Hf2Ge (P-62m), neutral Ge vacancy (site 2 of 2), 27-atom cell, Ge-rich
functional: PET-OMat-S (machine-learned potential)
formation energy: 3.35 eV